Task: estimate the derived from AMSET without the carriers' screening of phonons (r2SCAN's bands fitted to HSE06's, with spin-orbit coupling), and from the phonons' Boltzmann equation (r2SCAN+rVV10) result for In₄TeSe₂ [Pnnm] (temperature: 300).
Answer: dimensionless figure of merit at 600 K, optimised over electron concentration, with the phonon thermal conductivity scaled from 300 K 0.72

Task: estimate the derived from AMSET without the carriers' screening of phonons (r2SCAN's bands fitted to HSE06's, with spin-orbit coupling), and from the phonons' Boltzmann equation (r2SCAN) result for ScSeS [P-1].
Answer: dimensionless figure of merit at 600 K, optimised over electron concentration, with the phonon thermal conductivity scaled from 300 K 0.65

Task: estimate the derived from AMSET without the carriers' screening of phonons (r2SCAN's bands fitted to HSE06's, with spin-orbit coupling), and from the phonons' Boltzmann equation (r2SCAN+rVV10) result for WRe2Te4 [P-1] (temperature: 300).
Answer: dimensionless figure of merit at 600 K, optimised over electron concentration, with the phonon thermal conductivity scaled from 300 K 0.56

Q: What does derived from AMSET without the carriers' screening of phonons (r2SCAN's bands fitted to HSE06's, with spin-orbit coupling), and from the phonons' Boltzmann equation (r2SCAN+rVV10) give for BiCuS₂ [Pnma] (temperature: 300)?
A: The dimensionless figure of merit at 600 K, optimised over electron concentration, with the phonon thermal conductivity scaled from 300 K is 0.58.

Task: estimate the derived from AMSET without the carriers' screening of phonons (r2SCAN's bands fitted to HSE06's, with spin-orbit coupling), and from the phonons' Boltzmann equation (r2SCAN) result for Ag₂ZnGeSe₄ [I4̄] (temperature: 300).
Answer: dimensionless figure of merit at 600 K, optimised over electron concentration, with the phonon thermal conductivity scaled from 300 K 0.71

Q: What does derived from AMSET without the carriers' screening of phonons (r2SCAN's bands fitted to HSE06's, with spin-orbit coupling), and from the phonons' Boltzmann equation (r2SCAN+rVV10) give for Li₅SrMgBi₃ [R3m] (temperature: 300)?
A: The dimensionless figure of merit at 600 K, optimised over electron concentration, with the phonon thermal conductivity scaled from 300 K is 1.10.

Q: What does derived from AMSET without the carriers' screening of phonons (r2SCAN's bands fitted to HSE06's, with spin-orbit coupling), and from the phonons' Boltzmann equation (r2SCAN+rVV10) give for gamma-indium(III) selenide?
A: The dimensionless figure of merit at 600 K, optimised over electron concentration, with the phonon thermal conductivity scaled from 300 K is 0.26.

Task: estimate the derived from AMSET without the carriers' screening of phonons (r2SCAN's bands fitted to HSE06's, with spin-orbit coupling), and from the phonons' Boltzmann equation (r2SCAN) result for Ba₂GeAs₂P₂ [I2₁2₁2₁] (temperature: 300).
Answer: dimensionless figure of merit at 600 K, optimised over electron concentration, with the phonon thermal conductivity scaled from 300 K 0.77

Task: estimate the derived from AMSET without the carriers' screening of phonons (r2SCAN's bands fitted to HSE06's, with spin-orbit coupling), and from the phonons' Boltzmann equation (r2SCAN+rVV10) result for As₂Te₂Se [P2₁/c] (temperature: 300).
Answer: dimensionless figure of merit at 600 K, optimised over electron concentration, with the phonon thermal conductivity scaled from 300 K 1.10

Task: estimate the derived from AMSET without the carriers' screening of phonons (r2SCAN's bands fitted to HSE06's, with spin-orbit coupling), and from the phonons' Boltzmann equation (r2SCAN+rVV10) result for TlCuHfTe3 [Pnma].
Answer: dimensionless figure of merit at 600 K, optimised over electron concentration, with the phonon thermal conductivity scaled from 300 K 1.07

Task: estimate the derived from AMSET without the carriers' screening of phonons (r2SCAN's bands fitted to HSE06's, with spin-orbit coupling), and from the phonons' Boltzmann equation (r2SCAN) result for KSnSb [P6₃mc] (temperature: 600, bands: hse06, carriers: electrons, doping: 19).
Answer: dimensionless figure of merit at 600 K, optimised over electron concentration, with the phonon thermal conductivity scaled from 300 K 1.46

Task: estimate the derived from AMSET without the carriers' screening of phonons (r2SCAN's bands fitted to HSE06's, with spin-orbit coupling), and from the phonons' Boltzmann equation (r2SCAN+rVV10) result for Tl₄Si₂Te₅Se [P2₁] (temperature: 300).
Answer: dimensionless figure of merit at 600 K, optimised over electron concentration, with the phonon thermal conductivity scaled from 300 K 1.53